First-principles data

r²SCAN on HSE06 geometries run on ferroelectric orthorhombic HfO₂, Si_Hf–v_O pair, charge -1, spin 1/2, on the O site with 3 Hf at a mean 2.10 Å, about C1 symmetry, nucleus: O with 1 Si at 1.74 Å and 2 Hf at 2.07 to 2.20 Å, 1.74 Å from the atom with the most spin (remark: the electron may be partly the host's own) finished: ¹⁷O CQ = -3.58 MHz, spin density integrated over the atom's Voronoi cell = 0.040 electrons
r²SCAN on HSE06 geometries run on monoclinic ZrO₂ (P2₁/c), Cl_O–Si_Zr pair, charge 0, spin 1/2, on the O site with 3 Zr at a mean 2.09 Å, about C1 symmetry, nucleus: O with 4 Zr at 2.12 to 2.31 Å, 2.12 Å from the atom with the most spin (remark: this charge is never the stable one) finished: ¹⁷O CQ = 0.29 MHz, spin density integrated over the atom's Voronoi cell = 0.068 electrons
r²SCAN on HSE06 geometries run on corundum (Al₂O₃), Hf_Al–v_Al pair, charge -3, spin 1/2, about C1 symmetry, nucleus: O with 3 Al at 1.84 to 1.91 Å and 1 Hf at 2.11 Å, 2.11 Å from the atom with the most spin finished: ¹⁷O CQ = 2.59 MHz, spin density integrated over the atom's Voronoi cell = 0.073 electrons